crystal  symmetry  system  method  remark  result
GeNiPt₅Si₂  Amm2  -  HISS  -  density of states within about 0.2 eV of the Fermi energy 0.144 states/eV per atom
CsF₆KSi  F4̄3m  -  BLYP  -  electron effective mass 0.56 m₀
AsBaPt₃  Cmcm  -  PBEsol  without LO-TO splitting  highest phonon wavenumber at q = 0 (without LO–TO splitting) 230 cm⁻¹
In₂LaMgZn  I4̄m2  (100) surface, 4.5 Å thin film  HISS  -  theoretical E_gap 0.00 eV
Ti2VSi3  Amm2  (010) surface, 9.3 Å film  BLYP  -  work function 4.03 eV
B₂CaRh₂  Fddd  (010) surface, 4.6 Å thin film  r2SCAN+SOC  -  density of states within about 0.2 eV of the Fermi energy 0.412 states/eV per atom
Al₄AuPd  P4/mmm  (101) surface, 3.4 Å thin film  r2SCAN+D3(BJ)-ATM+SOC  doubtful: it includes the strain energy of another functional's geometry  γ_surf 1.19 J/m²
MgLa2  Cmcm  -  r²SCAN  -  lattice parameter a 3.947 Å; unit-cell edge length b 17.92 Å; c-axis length 5.752 Å; volumetric mass density 4.932 g/cm^3; mean nearest-neighbour distance 3.431 Å; minimum interatomic distance 3.419 Å
AlV₃Zr₂  R3̄m  aluminum-site silicon, on 1 of 4 sublattice sites  HSE06  -  substitutional energy -1.31 eV
S₈SnTaW₂  -  neutral sulfur vacancy (next to 2 Sn and 1 W) in a sheet, relative to the pure elements, supercell of 36 atoms  PBEsol  -  ΔEf 0.74 eV
O₆Os₂Sr  P3̄1m  -  SevenNet-l3i5 (machine-learned potential)  -  bulk elastic modulus 82 GPa
Ag₇Au₃In₂  P3m1  neutral indium vacancy (next to 6 Ag and 6 In), calculated in a cell of 48 atoms  PBEsol  -  density of states within about 0.4 eV of the Fermi energy 0.300 states/eV per atom